DFT results

Ti on Ru's site in amorphous Ru50Zr50, mean over sites by RPBE on r2SCAN geometries (remark: not checked against measurements; a learned potential made the glass; sites were chosen for an easy hop of the host's atom) -> E$_{m}$ into a neighbouring V_Ru 1.33 eV
amorphous Ru$_{70}$Ta$_{30}$ with one Ru atom replaced by Zr, mean value over the sites sampled by RPBE on r2SCAN geometries (remark: not checked against measurements; a learned potential made the glass; only 2 sites gave a value; sites were chosen for an easy hop of the host's atom) -> E$_{m}$ into a neighbouring V_Ru 0.22 eV
amorphous Ru$_{46}$W$_{28}$N$_{26}$ with one Ru atom replaced by P, mean value over the sites sampled by PBEsol on r2SCAN geometries (remark: not checked against measurements; a learned potential made the glass; only 1 site gave a value; sites were chosen for an easy hop of the host's atom) -> E$_{m}$ into a neighbouring V_Ru 0.65 eV